First-principles data

Formula, Symmetry, System, Method, Remark, Bulk modulus B_0 [GPa]
Ti3C, No. 62, -, r2SCAN meta-GGA, -, 163
MgCd6Te7, R3m, -, PET-MAD-S 1.6+D3(BJ) (machine-learned potential), -, 39
C18Cl12, No. 15, -, PET-MAD-S 1.6+D3(BJ) (machine-learned potential), -, 7
Mg6La2SiGe, No. 38, -, PET-OMat-S (machine-learned potential), -, 47
NbV2Sb, Ama2, -, HSE06 hybrid DFT, -, 190
HgSr2PAs, No. 36, -, SevenNet-0 (machine-learned potential), doubtful: it relaxed to a cell whose proportions differ from the given one's by over 8%, 32
NiAu5, C2/m, -, EAM (force field), doubtful: it relaxed to a cell whose proportions differ from the given one's by over 8%, 165
TlSiP, No. 160, -, r2SCAN meta-GGA, -, 64
ScOF, R-3m, -, DFT (PBEsol), -, 156
Ga2PdCo2IrMn2, No. 115, -, PET-OMat-S (machine-learned potential), -, 166
La2S2Te, No. 164, -, DFT (PBEsol), -, 59
Cd4Fe5Mn, No. 123, -, DFT (PBEsol), doubtful, 137
L12 Ni3Ge, Pm-3m, -, HISS, -, 223
Cu7Cd, Fm-3m, -, PET-OMAD-S (machine-learned potential), -, 138
AlAgCo, No. 156, -, PET-OMat-S (machine-learned potential), -, 111
GaWBa2O6, No. 225, -, r2SCAN meta-GGA, -, 177
Pt2CoMo, No. 123, -, EAM (force field), -, 227
Ni2CuPt2Fe2, No. 12, -, PET-OMat-S (machine-learned potential), -, 64
FeMn3Y2Si4, No. 115, -, PET-OMat-S (machine-learned potential), -, 127
gallium tantalate (GaTaO4), No. 1, -, PET-MAD-S 1.6+D3(BJ) (machine-learned potential), -, 175
InK2, No. 191, -, AM05, -, 11
LiTiRhGe, F-43m, on the lattice of LiHfRhGe, r2SCAN meta-GGA, -, 101
Sn4Ag2Au, No. 12, -, PET-OMAD-S (machine-learned potential), -, 70
SnP2, No. 205, -, SevenNet-0 (machine-learned potential), -, 53
Ta2NiCl12, No. 2, -, rVV10, -, 24
Al2SbBi, No. 115, -, DFT-LDA, -, 51
V2Mo5, C2/m, -, DFT (PBEsol), -, 259
Ir2HfY, No. 123, -, SOGGA, -, 176
TlLi2AsI6, No. 148, -, r2SCAN meta-GGA, -, 12
Cu3Mn, No. 221, -, r2SCAN meta-GGA, not the ground state, 131
TaMo, C2/m, -, r2SCAN meta-GGA, -, 237
manganese carbodiimide (MnCN2), No. 194, -, r2SCAN meta-GGA, not the ground state, 106